formula; system; theory; remark; instantaneous force on the projectile [eV/Å]; distance r from the incident particle to the nearest Si atom [Å]; kinetic energy (KE) of the impinging particle [eV]
α-cristobalite SiO2(101), 2.4 nm⁻² OSiMe3 + 2.4 nm⁻² OH; one impact of a neutral 50 eV Ar atom, incident along the normal, on a line that passes 1.79 Å from H 0.4 Å above the top and 1.19 Å from H 0.1 Å below the top, slab at 0 K, at the moment of the greatest force on the projectile; r2SCAN molecular dynamics; one trajectory, not a mean; 51.9; 1.52; 14.28